Formula; Symmetry; Functional; Average distance from the Cd site to its 6 nearest neighbors [Å]
ordered Mg₀.₅Zn₀.₂₅Cd₀.₂₅O; C2/m; r²SCAN; 2.296